- amorphous Al2O3 with 7.2 OH per nm², reaction [C4H9O3P]H* + Ru(EtCp)2 → [C4H9O3P]Ru(EtCp)* + EtCpH (Ru(EtCp)2 = bis(ethylcyclopentadienyl)ruthenium) at a full inhibitor layer of butylphosphonic acid (bound by BuPO3H2 + OH* → PC4H10O3* + H2O; 5.4 per nm²), less one molecule per cell,, 1.11 nm² cell: rev-vdW-DF2//r²SCAN+rVV10 (remark: not checked against measurements; one patch of a glass that a learned potential made; the reference layer relaxed to a lower form; the slab has a lower form) saddle-point energy relative to the isolated reactants 1.59 eV, activation barrier from the adsorbed state 2.33 eV, reaction energy from the separated reactants to the adsorbed products 0.80 eV, reaction energy from the separated reactants to the separated products 1.46 eV
- Si(001) with an overlayer of SiO2 (model 3), model's 87 Si atoms bonded to four Si in the Si in a stack: PBEsol on HSE06 geometries (remark: atoms' shifts narrowly missed their lab check; one small model of the interface; the frozen core made Si's shifts 12% too large in test molecules) site-averaged Si 2p XPS binding energy shift from the mean peak position inside the Si (initial-state approximation) -0.04 eV, min ΔEB(Si 2p, initial state) relative to the Si interior mean -0.48 eV, highest Si 2p binding energy shift in the initial-state approximation, referenced to the average inside the silicon 0.20 eV
- Er-substituted AlN in the rocksalt structure (Er cation-site fraction 25%), fully relaxed Al36Er12N48 supercell, one special quasi-random structure: HSE06 on r²SCAN+rVV10 geometries (remark: this method missed its lab check; 4f levels left out) calculated band gap (counting any defect levels) 3.16 eV
- amorphous oxide with a metal composition of In:Ga:Zn = 1:2:1, O atom (neighbours Zn at 1.87 Å (which has 3 O), Ga at 1.88 Å (5 O), Zn at 2.09 Å (4 O), In at 2.36 Å (6 O); 2.41 Å from the defect) at an O vacancy (charge +2; the missing O was bonded to 1 Ga and 3 Zn; nearest metals Zn at 2.2 Å, Zn at 2.4 Å, Ga at 2.7 Å, Zn at 2.9 Å and In at 3.5 Å), smeared by 1 eV, energy axis anchored to the peak position measured for ZnO: LAK with a full core hole on r²SCAN geometries (remark: such values missed their lab check; a learned potential made the glass) oxygen K-edge photoabsorption onset (defined by σ reaching 0.25 Mb) 532.21 eV, O K-edge XAS centroid (528–548 eV) 538.80 eV, E_peak (O K-edge XAS, peak 1 of 3) 535.4 eV, energy of the 2nd of 3 peaks in the O K-edge XANES 539.5 eV, energy of the 3rd of 3 peaks in the O K-edge XAS spectrum 543.5 eV
- Zr–Sn pair (neutral atoms, isolated), lowest state found, E(AB) − E(A) − E(B): scalar-relativistic Hartree-Fock (remark: not checked against measurements) interaction potential at an internuclear distance of 1.3 Å 75.29 eV, interaction potential at an internuclear distance of 1.4 Å 52.15 eV, interaction potential at an internuclear distance of 1.5 Å 35.93 eV, interaction potential at an internuclear distance of 1.6 Å 24.78 eV, interaction potential at an internuclear distance of 1.8 Å 11.85 eV, interaction potential at an internuclear distance of 2 Å 5.360 eV
- amorphous In-Ga oxide (In:Ga = 1:2), O vacancy holding one H (charge 0; as H on metal; the missing O was bonded to 2 In and 1 Ga; nearest metals Ga at 1.6 Å, In at 2.2 Å, In at 2.7 Å, Ga at 3.1 Å and Ga at 3.4 Å): r2SCAN (remark: not checked against measurements; a learned potential made the glass; this form is never the stable one in HSE06) standard deviation of the full EPR spectrum due to In, Ga and H hyperfine splittings 898.6 mT, standard deviation σ of the entire In, Ga and H hyperfine pattern in ESR after removing the nucleus with the largest contribution 35.4 mT, spin-density participation ratio normalised to a cell of about 180 atoms 0.027
- Ir (iridium) (Fm-3m, cubic), under uniaxial compression along [111], all other stress components relaxed: r2SCAN deformation energy (0.8% compressive strain) 1.9 meV per atom, deformation energy (2% compressive strain) 12.4 meV per atom, deformation energy (4% compressive strain) 52.2 meV per atom, deformation energy (6% compressive strain) 122.7 meV per atom, deformation energy (8% compressive strain) 227.1 meV per atom
- β-Si3N4(0001) covered with NH2 (6.0 nm⁻²) and NH (6.0 nm⁻²), band of the rock of NH2 bonded to Si (the lower in wavenumber of 2 such; 2 modes per cell) at the reacting site after the step N-H* + MoCl5 → N-MoCl4* + HCl, 1.5 nm² supercell: r²SCAN+rVV10 (remark: not checked against measurements; the product may have lower forms; less sure, as it couples to atoms that were held) infrared intensity I⊥ (per cell, field perpendicular to the surface plane) 0.5 km/mol
- amorphous InGaZnO4 (cooled at 3 K/ps), O atom (bonded to 1 In and 2 Zn; 2.77 Å from the defect) at interstitial H (charge -1; as H on metal; nearest metals Zn at 1.8 Å, Zn at 2.0 Å, Ga at 2.0 Å, Ga at 2.8 Å and Zn at 3.1 Å): r2SCAN (remark: not checked against measurements; a learned potential made the glass; usually not the lowest form at this charge; without the cell's charged background, about 0.2 eV higher per unit of positive charge; with the core hole its sign may differ) O 1s binding energy shift in the initial-state approximation, relative to the O mean in the pristine film -0.41 eV, O 1s binding energy shift in the initial-state approximation, relative to the same atom without the defect -0.14 eV
- Y–Lu pair (neutral atoms, isolated), lowest state found, head-on (180° c.m. scattering), c.m. energies: scalar-relativistic MP2 (remark: not checked against measurements; far from CCSD(T), as second order isn't enough) distance of closest approach at 3 eV 1.936 Å, distance of closest approach at 10 eV 1.703 Å
- reaction HCOOH* → HCO* + OH* on Ru(0001) precovered with 1.3 PhEt per nm², 1.59 nm² cell, PhEt: ethylbenzene: RPBE//rev-vdW-DF2 (remark: any barrier to entering the layer is left out) saddle-point energy with respect to the gaseous reactant 0.47 eV
- Ar–Hg pair (neutral atoms, isolated), lowest state found, head-on (180° c.m. scattering), c.m. energies: scalar-relativistic r²SCAN (remark: not checked against measurements) distance of closest approach at 1 eV 2.466 Å, distance of closest approach at 3 eV 2.122 Å, distance of closest approach at 10 eV 1.750 Å, distance of closest approach at 30 eV 1.437 Å, distance of closest approach at 100 eV 1.119 Å, distance of closest approach at 300 eV 0.864 Å